DFT results

Within r²SCAN with semicore states, an In atom (bonded to 5 O at 2.04 to 2.41 Å) in amorphous InGaZnO<sub>4</sub> (a-InGaZnO<sub>4</sub>) (defect-free, quenched sample 2) (remark: such values missed their lab check, which had only other elements; a learned potential made the glass; the sign means little, as η is near 1) is found to have a C_Q(¹¹⁵In) of -223 MHz.